DFT results

With r2SCAN meta-GGA, we obtain for monoclinic KZn(BH₄)Cl₂ (P2₁/m, #11) an electron effective mass along an axis tilted 4 degrees from [10−1] of 0.58 m_0, an electron m* (∥ b) of 0.60 m_0 and an electron effective mass along an axis tilted 11 degrees from [101] of 0.82 m_0.
With r2SCAN meta-GGA, we obtain for Ag<sub>3</sub>MgF<sub>6</sub> (P2<sub>1</sub>/c, monoclinic) an electron m* (∥ b) of 5.3 m_0 and an electron effective mass at 6° from the a axis of 27 m_0.
With r2SCAN+U+rVV10, we obtain for Cs<sub>3</sub>Cd<sub>2</sub>MnBr<sub>9</sub> (P-3m1, trigonal) an electron effective mass in the ab plane of 0.23 m_0 and an electron effective mass along the c axis of 0.25 m_0.
With r2SCAN meta-GGA, we obtain for Li<sub>2</sub>MgHfS<sub>4</sub> (I-4m2, tetragonal) an electron effective mass in the ab plane of 0.25 m_0 and an electron effective mass along the c axis of 11 m_0.
With r2SCAN+rVV10, we obtain for LiSiH<sub>6</sub>I (P1, triclinic) an electron effective mass along an axis tilted 11 degrees from [101] of 0.36 m_0, an electron effective mass at 16° from the normal to the ac plane of 0.67 m_0 and an electron effective mass along an axis tilted 15 degrees from [1−1−1] of 1.1 m_0.
Calculations on Na<sub>3</sub>HfF<sub>7</sub> (Cm, monoclinic) with r2SCAN meta-GGA yield an electron effective mass at 14° from the a axis of 0.62 m_0, an electron m* (∥ b) of 0.64 m_0 and a conduction-band effective mass at 14° from the normal to the (001) plane of 0.65 m_0.
With r2SCAN+rVV10, we obtain for Ba<sub>2</sub>AgGaSe<sub>5</sub> (Cmc2<sub>1</sub>, orthorhombic) an electron effective mass m<sub>e</sub>* along the a direction of 0.20 m_0, an electron effective mass along the c axis of 1.7 m_0 and an electron m* (∥ b) of 4.2 m_0.
With r2SCAN meta-GGA, we obtain for Li<sub>3</sub>Nd<sub>2</sub>YSe<sub>6</sub> (C2/m, monoclinic) an electron m* (∥ b) of 0.43 m_0, an electron effective mass m<sub>e</sub>* along the a direction of 0.43 m_0 and a conduction-band effective mass normal to the (001) plane of 0.52 m_0.
With r2SCAN+rVV10, we obtain for C<sub>9</sub>H<sub>7</sub>BrCl<sub>3</sub>N<sub>3</sub> (P2<sub>1</sub>, monoclinic) an electron effective mass m<sub>e</sub>* along the a direction of 1.1 m_0, an electron m* (∥ b) of 6.0 m_0 and a conduction-band effective mass normal to the (001) plane of 20 m_0.
With r2SCAN+rVV10, we obtain for N (R-3c) an electron effective mass in the ab plane of 10 m_0 and an electron effective mass along the c axis of 1.7 m_0.
With r2SCAN+rVV10, we obtain for C<sub>13</sub>H<sub>13</sub>ClCuN<sub>2</sub>O<sub>2</sub> (P-1, triclinic) an electron effective mass m<sub>e</sub>* (14° off the b-axis) of 26 m_0 and a conduction-band effective mass at 21° from the normal to the (001) plane of 33 m_0.
Calculations on VOF<sub>2</sub> (P1, triclinic) with r2SCAN+U yield an electron effective mass along an axis tilted 19 degrees from [11−1] of 8.1 m_0, an electron effective mass along an axis tilted 30 degrees from [111] of 17 m_0 and an electron effective mass along an axis tilted 6 degrees from [1−10] of 45 m_0.
Calculations on K2LiBO3 (C2) with r2SCAN meta-GGA yield a m<sub>n</sub>* at 30° to the bc-plane normal of 0.46 m_0, an electron m* (∥ b) of 0.57 m_0 and an effective mass m<sub>n</sub>* for electrons 30° away from the c axis of 0.62 m_0.
Calculations on C7H5BrO3 (P-1) with r2SCAN+rVV10 yield an effective mass m<sub>n</sub>* for electrons 19° away from the c axis of 1.9 m_0, an electron effective mass m<sub>e</sub>* (12° off the b-axis) of 4.2 m_0 and a m<sub>n</sub>* at 2° to the bc-plane normal of 38 m_0.
Calculations on Ba2Ca2P2Se (I4/mmm) with r2SCAN+rVV10 yield an electron effective mass in the ab plane of 0.27 m_0 and an electron effective mass along the c axis of 1.6 m_0.
With r2SCAN meta-GGA, we obtain for Li<sub>2</sub>TcF<sub>6</sub> (P-31m, trigonal) an electron effective mass in the ab plane of 42 m_0.
Calculations on Ba<sub>5</sub>(AsO<sub>4</sub>)<sub>3</sub>S (P2<sub>1</sub>/m, monoclinic) with r2SCAN meta-GGA yield an electron effective mass m<sub>e</sub>* along the a direction of 3.1 m_0 and an electron m* (∥ b) of 7.8 m_0.
Calculations on rhombohedral Y₃In₃USe₈ (R-3m) with r2SCAN+rVV10 yield an electron effective mass in the ab plane of 6.3 m_0.
With r2SCAN meta-GGA, we obtain for K<sub>2</sub>Ca(SO<sub>4</sub>)<sub>2</sub> (R-3m, rhombohedral) an electron effective mass in the ab plane of 0.70 m_0 and an electron effective mass along the c axis of 0.82 m_0.
Calculations on Ag<sub>2</sub>MnF<sub>8</sub> (P-3m1, trigonal) with r2SCAN+U yield an electron effective mass in the ab plane of 7.0 m_0 and an electron effective mass along the c axis of 0.40 m_0.
With r2SCAN meta-GGA, we obtain for Rb2Pt(H2O2)(CN)4 (C2/c) an electron effective mass along the c axis of 0.21 m_0, an electron m* (∥ b) of 11 m_0 and an electron effective mass perpendicular to the bc plane of 12 m_0.
Calculations on HfTiON<sub>2</sub> (I4mm, tetragonal) with r2SCAN meta-GGA yield an electron effective mass in the ab plane of 0.28 m_0.
With r2SCAN meta-GGA, we obtain for Cu<sub>3</sub>VSeS<sub>3</sub> (R3m, rhombohedral) an electron effective mass in the ab plane of 2.2 m_0 and an electron effective mass along the c axis of 2.1 m_0.
Calculations on Ag2CdSBr2 (Cmc21) with r2SCAN+rVV10 yield an electron m* (∥ b) of 0.20 m_0, an electron effective mass m<sub>e</sub>* along the a direction of 0.22 m_0 and an electron effective mass along the c axis of 0.26 m_0.
With r2SCAN meta-GGA, we obtain for K<sub>2</sub>(N<sub>3</sub>)Cl (P4/mbm, tetragonal) an electron effective mass in the ab plane of 0.69 m_0 and an electron effective mass along the c axis of 2.0 m_0.
With r2SCAN meta-GGA, we obtain for PbSnF<sub>6</sub> (R-3, rhombohedral) an electron effective mass in the ab plane of 0.75 m_0 and an electron effective mass along the c axis of 0.64 m_0.
With r2SCAN+U, we obtain for Ca<sub>4</sub>MnF<sub>10</sub> (R-3m, rhombohedral) an electron effective mass in the ab plane of 0.59 m_0 and an electron effective mass along the c axis of 2.3 m_0.
Calculations on KMgZnBr<sub>5</sub> (C2/c, monoclinic) with r2SCAN+rVV10 yield a conduction-band effective mass at 3° from the normal to the (001) plane of 0.32 m_0, an electron m* (∥ b) of 0.34 m_0 and an electron effective mass at 3° from the a axis of 0.38 m_0.
With r2SCAN meta-GGA, we obtain for Ba<sub>3</sub>MgNb<sub>2</sub>O<sub>9</sub> (P-3m1, trigonal) an electron effective mass in the ab plane of 0.94 m_0 and an electron effective mass along the c axis of 1.4 m_0.
With r2SCAN meta-GGA, we obtain for MgZn4Se5 (P3m1) an electron effective mass in the ab plane of 0.15 m_0 and an electron effective mass along the c axis of 0.16 m_0.
Calculations on 8H-CdI<sub>2</sub> (P3m1, trigonal) with r2SCAN+rVV10 yield an electron effective mass in the ab plane of 0.47 m_0 and an electron effective mass along the c axis of 3.4 m_0.
Calculations on K<sub>2</sub>Tl<sub>4</sub>O<sub>7</sub> (P-31m, trigonal) with r2SCAN meta-GGA yield an electron effective mass in the ab plane of 0.20 m_0 and an electron effective mass along the c axis of 0.26 m_0.